First-principles data

At the PBEsol+D3(BJ) level, a (110) film of CdTe (about 9 Å thick, with S for the outermost Te) shows an EA of 4.7 eV.